Task: estimate the LDA result for Na substituting for Al (NaAl) (site 1 of 3) in MoAl5 (P6_322) (sublattice concentration 1/40).
Answer: DOS near E_F (about ±0.4 eV) 0.240 states/eV per atom